Computed values

r²SCAN+rVV10 gives In2Te2Se (Cc) a mass density of 5.59 g/cc, a formation energy with respect to competing phases of 9 meV atom⁻¹ and a cohesive energy per atom of 3.10 eV atom⁻¹.